Simulation summary

Q: What does DFT (r2SCAN) give for the (010) surface of CdSnAsP (I212121)?
A: The surface energy is 0.67 J/m2.

Task: estimate the DFT (r2SCAN) result for orthorhombic Sc11Se12 (Cmmm, orthorhombic).
Answer: magnetic moment 0.00 μB/atom

Q: What does DFT (r2SCAN) give for the (001) surface of Nb5InC2 (Immm)?
A: The work function is 4.18 eV.

Q: What does DFT (r2SCAN) give for Na3HgF7 (P1) (remark: the magnetic order is undecided)?
A: The magnetic moment is 0.00 μB/atom.